When Zr5Al3B in P63/mcm (compare: mixture) is calculated with DFT-PBE, the volume per atom (PBE) is 18.93 A^3/atom and the ΔEf (PBE) is -0.483 eV per atom.
We ran r2SCAN+U on BaLaBiMnO6 in P21 and found that its D_calc is 7.43 g/cm3 and its energy relative to the most stable decomposition products is 70 meV per atom.